Computed values

At the r2SCAN+rVV10 level, SF6 adsorbed on bare rutile SnO2(110) (coverage 0.78 per nm², intact) shows a closest nonbonded contact between adsorbate F and surface Sn of 2.67 Å and a maximum change in S–F bond length upon adsorption of 0.039 Å.